r2SCAN meta-GGA predicts that tetragonal Gd$_{2}$CoGa$_{4}$Ge$_{2}$ (space group I4/mmm, no. 139) has a formation energy of -0.57 eV per atom.

r²SCAN+rVV10 gives rhombohedral Bi$_{2}$Sn$_{3}$Se$_{6}$ (space group R$\bar{3}$m, no. 166) a formation energy of -0.44 eV per atom.